DFT results

La2GaAlO6 (space group C2/m) / r2SCAN shifted to the HSE06 gap / zero-frequency electronic refractive index 2.04 / electronic contribution to the dielectric constant 4.17 / refractive index at 589 nm 2.08 / optical birefringence (λ → ∞) 0.031 / refractive-index anisotropy at 589 nm 0.032 / V<sub>d</sub> 45
Na2LaSmS4 (space group P2/m) / r2SCAN shifted to the HSE06 gap / zero-frequency electronic refractive index 2.22 / electronic contribution to the dielectric constant 4.95 / refractive index at 589 nm 2.34 / optical birefringence (λ → ∞) 0.122 / refractive-index anisotropy at 589 nm 0.149 / V<sub>d</sub> 14
Ag<sub>2</sub>BaSe<sub>3</sub>SiTe (space group P1) / r2SCAN+rVV10 shifted to the HSE06 gap / zero-frequency electronic refractive index 2.65 / electronic contribution to the dielectric constant 7.03 / refractive index at 589 nm 2.93 / optical birefringence (λ → ∞) 0.193 / refractive-index anisotropy at 589 nm 0.289 / direct optical absorption onset E<sub>onset</sub> at 1 μm⁻¹ 2.29 eV
Sr3SeO6 (space group Cc) / r2SCAN shifted to the HSE06 gap / zero-frequency electronic refractive index 1.86 / electronic contribution to the dielectric constant 3.47 / refractive index at 589 nm 1.89 / optical birefringence (λ → ∞) 0.011 / refractive-index anisotropy at 589 nm 0.011 / V<sub>d</sub> 47
Rb2Yb2SbP (space group P4mm, tetragonal) / r2SCAN+rVV10 shifted to the HSE06 gap / zero-frequency electronic refractive index 2.55 / electronic contribution to the dielectric constant 6.50 / refractive index at 589 nm 3.06 / optical birefringence (λ → ∞) 0.094 / refractive-index anisotropy at 589 nm 0.291 / direct optical absorption onset E<sub>onset</sub> at 1 μm⁻¹ 1.72 eV
Rb2AgBrCl3 (space group Amm2) / r2SCAN+rVV10 shifted to the HSE06 gap / zero-frequency electronic refractive index 1.94 / electronic contribution to the dielectric constant 3.75 / refractive index at 589 nm 1.56 / optical birefringence (λ → ∞) 0.504 / refractive-index anisotropy at 589 nm 0.117 / direct optical absorption onset E<sub>onset</sub> at 1 μm⁻¹ 1.60 eV
MgFeP4O12 (space group C2/c) / r2SCAN+U shifted to the HSE06 gap / zero-frequency electronic refractive index 1.62 / electronic contribution to the dielectric constant 2.62 / refractive index at 589 nm 1.63 / optical birefringence (λ → ∞) 0.030 / refractive-index anisotropy at 589 nm 0.031 / V<sub>d</sub> 72
F<sub>6</sub>Na<sub>2</sub>Tc (space group P-3m1) / r2SCAN shifted to the HSE06 gap / zero-frequency electronic refractive index 1.53 / electronic contribution to the dielectric constant 2.35 / refractive index at 589 nm 1.55 / optical birefringence (λ → ∞) 0.032 / refractive-index anisotropy at 589 nm 0.034 / V<sub>d</sub> 52